DFT results

[vdW-DF-cx] α-PbO (P4/nmm, tetragonal), applied [100]–[001] shear of +6.75% (remark: doubtful): hole effective mass m_h* harmonically averaged over directions = 3.556 m0
[DFT-PBEsol] SnPb4Se2Te3 (R3m, rhombohedral) (remark: doubtful: the gap is so narrow that the bands may be inverted): hole effective mass m_h* harmonically averaged over directions = 0.110 m0
[rSCAN] ZrTiLa4O10 (Amm2, orthorhombic): hole effective mass m_h* harmonically averaged over directions = 2.729 m0
[DFT-PBEsol] Mg2Ba2Sb3 (C2/m, monoclinic), +1% [001] uniaxial strain, lateral dimensions fixed (remark: doubtful: the gap is so narrow that the bands may be inverted): hole effective mass m_h* harmonically averaged over directions = 0.384 m0
[GLLB-SC] Cd6Mg2S7Se (P3m1, trigonal): hole effective mass m_h* harmonically averaged over directions = 0.552 m0
[rev-vdW-DF2] WCl6 (R-3, rhombohedral), at 3 GPa: hole effective mass m_h* harmonically averaged over directions = 0.656 m0
[r2SCAN+rVV10+SOC] Al2Te2ClBr (Cm, monoclinic): hole effective mass m_h* harmonically averaged over directions = 0.518 m0
[TASK] GaBN2 (P-4m2): hole effective mass m_h* harmonically averaged over directions = 0.525 m0
[GLLB-SC] Ba3ZnAs2O (P4/mmm): hole effective mass m_h* harmonically averaged over directions = 0.385 m0
[r2SCAN-L] Ti4SrBa5O14 (Amm2, orthorhombic), at 1.5 GPa (remark: doubtful): hole effective mass m_h* harmonically averaged over directions = 1.478 m0
[DFT-r2SCAN] CaKClBr2 (Cmcm, orthorhombic): hole effective mass m_h* harmonically averaged over directions = 1.408 m0, G_H = 12.06 GPa, Young's modulus (Voigt–Reuss–Hill average) = 30.78 GPa, Poisson's ratio (Hill) = 0.276, longitudinal wave speed c_L in a polycrystal = 3.620 km s⁻¹
[DFT-r2SCAN] Cu2SO3 (P2_1/c, monoclinic) (remark: doubtful): hole effective mass m_h* harmonically averaged over directions = 4.229 m0
[DFT-r2SCAN] Ag2CaS2 (P-3m1, trigonal), at 20 GPa: hole effective mass m_h* harmonically averaged over directions = 0.485 m0, median ħω of optical transitions = 5.940 eV
[DFT-r2SCAN] Sc3YO6 (R-3, rhombohedral) (remark: doubtful): hole effective mass m_h* harmonically averaged over directions = 2.276 m0
[DFT-PBEsol] W2ZnY2Pb2O12 (R-3, rhombohedral), ε_biax = -0.5% in the (0001) plane: hole effective mass m_h* harmonically averaged over directions = 0.960 m0, energy relative to the unstrained structure = 0.665 meV/atom, direction-averaged in-plane stress σ_ip (positive for tension) = -1.472 GPa
[LMBJ] Ba2ZnO3 (P-3m1): hole effective mass m_h* harmonically averaged over directions = 1.064 m0